First-principles data

KAuC2 (P4/mmm, No. 123)
functional: SevenNet-0 (machine-learned potential)
formation enthalpy: 0.10 eV per atom

Mg2SiGeN4 (Pc, No. 7)
functional: PBEsol
formation enthalpy: -0.97 eV per atom

Lu4Ir2AgAuC2 (I4/mmm)
functional: vdW-DF2
formation enthalpy: -0.68 eV per atom

Sr3Sc4O9 (R3, No. 146)
functional: PBEsol
formation enthalpy: -3.33 eV per atom

GeInSbSe (P3m1, No. 156)
functional: r2SCAN+D3(BJ)
formation enthalpy: -0.28 eV per atom

NbAu2 (I4/mmm, No. 139)
functional: HSE06
remark: doubtful: it includes the strain energy of another functional's geometry
formation enthalpy: -0.01 eV per atom

Sn2Cd4SeTe5 (P3m1, No. 156)
functional: rev-vdW-DF2
formation enthalpy: -0.33 eV per atom

ScAgAl (Amm2, No. 38)
functional: PET-OMat-S (machine-learned potential)
formation enthalpy: -0.39 eV per atom

Ta2VB4 (Immm, No. 71)
functional: mBEEF
formation enthalpy: -0.71 eV per atom

ScHfIrPd (F-43m, No. 216)
functional: BLYP+SOC
formation enthalpy: -0.98 eV per atom

Co2Zn2Ge (P-3m1)
functional: LAK
remark: doubtful: it includes the strain energy of another functional's geometry
formation enthalpy: 0.19 eV per atom

LaAl2In3Te6 (Cm, No. 8)
functional: vdW-DF3-opt1
remark: doubtful: it includes the strain energy of another functional's geometry
formation enthalpy: -0.51 eV per atom

HgAlSe (P-6m2, No. 187)
functional: r2SCAN
formation enthalpy: -0.49 eV per atom

ZrPtPdIn (F-43m, No. 216)
functional: SevenNet-0 (machine-learned potential)
formation enthalpy: -0.77 eV per atom

Hf2PtSe4Te2 (Cm, No. 8)
functional: rVV10
formation enthalpy: -0.78 eV per atom

Ag2ZnPbTe4 (I-42m, No. 121)
functional: LDA
remark: doubtful: it includes the strain energy of another functional's geometry
formation enthalpy: -0.06 eV per atom

ScRhNiIn (F-43m)
functional: PBEsol
formation enthalpy: -0.61 eV per atom

Cs3RbPd2TeSe3 (P1, No. 1)
functional: PBEsol
formation enthalpy: -0.87 eV per atom

Li2HgCl3I (P1)
functional: rev-vdW-DF2
formation enthalpy: -1.36 eV per atom

Sb2PS2 (C2/m, No. 12)
functional: rVV10
formation enthalpy: -0.25 eV per atom

CoV (Pm-3m, No. 221)
functional: vdW-DF2
formation enthalpy: -0.11 eV per atom

Ba2AlAsO6 (Fm-3m)
functional: HSE06
formation enthalpy: -2.36 eV per atom

CsKBr2 (Fm-3m, No. 225)
functional: PET-OMat-S+D3(BJ) (machine-learned potential)
formation enthalpy: -1.97 eV per atom

Sr3Bi2O4Te2 (R-3m, No. 166)
functional: LDA
remark: doubtful: it includes the strain energy of another functional's geometry
formation enthalpy: -1.86 eV per atom